DFT results

crystal, symmetry, case, theory, "dNN(N) at the dislocation core, q = 0 [angstrom]", Löwdin charge on N at the dislocation core in charge state 0 [e], separation between the most favourable binding site and the centre of the dislocation core in charge state 0 [angstrom], ΔV/V (Voronoi) of its most favorable site in the clean core (q = 0) [%]
SiC, P63mc, "interstitial N at the Si core of the Frank partial of vacancy type, 4H polytype, Burgers vector 1/4[0001], line along ⟨11-20⟩, fault plane (0001), lowest core structure found, one defect per 12.3 Å of line", r2SCAN, 1.75, -0.97, 0.8, 10.3